| compound | space group | case | functional | calculated maximum gap around the Fermi energy [eV] | calculated energy separation between the highest filled and lowest empty states [eV] |
|---|---|---|---|---|---|
| tetragonal GaPSe4 | #112 | antimony-on-selenium substitution (SbSe), substitution level 1/32 | r2SCAN+D3(BJ)-ATM | 0.877 | 0.441 |
| orthorhombic Cs2Li3GaO4 | #72 | neutral gallium antisite on the lithium site (GaLi) (site 1 of 2), 40-atom host supercell | GW (G₀W₀@r2SCAN) | 3.685 | 3.685 |